Calculated properties

trigonal EuBe$_2$P$_2$ (#164) was studied in r²SCAN, where its magnetic moment at the Eu site equals 6.75 μ_B.

tetragonal ScMg$_4$Pd$_5$ (#123) was studied in r²SCAN, where its ΔE$_f$ equals -0.76 eV/atom.